With B2GP-PLYP-D3(BJ)//ωB97X-D3(BJ), we obtain for the gas-phase dissociative ionization e⁻ + RuH2(CO)2 → RuH2(CO)⁺ (rearranged) + CO + 2 e⁻ (remark: not checked against measurements; a ground state's spin is unsure) a thermochemical threshold at 0 K of 10.09 eV. Calculations on the dissociation of adsorbed CH3C(N)NCHO into adsorbed CH3C(N)NCO and H on Cu(111) with rev-vdW-DF2 (remark: this method missed its lab check) yield an activation energy (E_a) relative to the adsorbed reactant state of 1.11 eV.